Task: estimate the SevenNet-l3i5 (machine-learned potential) result for the (100) surface of CoP [Pnma] (5.0 Å film).
Answer: surface energy 1.92 J/m^2

Task: estimate the MACE-MPA-0 (machine-learned potential) result for a neutral Sr vacancy in SrSiO3 [Pm-3m] (40-atom cell, from the pure elements).
Answer: defect formation energy 7.89 eV

Q: What does DFT (PBEsol) give for the (110) surface plane of magnesium oxide [Fm3̄m] (8.9 Å thick)?
A: The surface energy is 2.35 J/m^2.
In experiments on MgO (Fm-3m), the mean surface energy is 1.2 J/m² (298 K).

Task: estimate the r2SCAN meta-GGA result for Sn₂Si₂SO₇ [Cm].
Answer: electron effective mass m* 0.33 m_0